Computed values

Crystal & Case & Functional & Result \\
\hline
intermediate of H₂O₂-mediated oxidation of the Al–N bond of AlCl₂(H₂O)–NH₂, a cluster model of AlN, in water & 3 further explicit waters, etchant at 1 mol/L, multistep oxidation; at this point: with the bond whole and a new group other than water on the metal & B3LYP-D4/C-PCM & internuclear distance of the scissile Al–N bond to the leaving group 2.013 Å \\
the second transition state in the aqueous cleavage of the Al-N bond of Al(OH)2(H2O)-NHAl(OH)2(H2O) (a cluster model of AlN) by HBr & 3 further explicit waters, etchant at 1 mol/L, its parts already together, a path on which the metal first binds the new group; at this point: Al-N breaks & B3LYP-D4/C-PCM & internuclear distance of the scissile Al–N bond to the leaving group 3.220 Å; modulus of the imaginary frequency ωi 97 cm-1 \\
the first transition state in the aqueous cleavage of the Al-N bond of Al(NH2)2(NH3)-NHAl(NH2)2(NH3) (a cluster model of AlN) by H2O2 (keeping its O-O bond) & 3 further explicit waters, etchant at 1 mol/L, a path on which the metal first binds the new group; at this point: Al-O forms & B3LYP-D4/C-PCM & internuclear distance of the scissile Al–N bond to the leaving group 1.972 Å; modulus of the imaginary frequency ωi 99 cm-1; forming Al–O bond distance 2.922 Å; ∠(incoming group···central atom–leaving group) 90 ° \\
transition state of the gas-phase ligand exchange Hf(N(CH3)2)3Cp + Al(CH3)3 → Hf(N(CH3)2)2(CH3)Cp + Al(N(CH3)2)(CH3)2 & singlet reaction channel & ωB97X-D3(BJ) & forming Al–N bond length 1.80 Å; Mayer bond order of the forming Al-N bond 1.03 \\